formula  space group  theory  mean distance from the Al site to its 12 nearest neighbours [Å]
AlCo$_2$Ni  P2$_1$/m  DFT-PBEsol  2.551